Simulation summary

orthorhombic Re₂MoO₉ (Cmmm), point defect F_O (site 3 of 4), with 11.1% fluorine / revPBE (remark: doubtful) / mean density of states in a window of roughly ±0.4 eV centred on EF: 0.389 states/eV per atom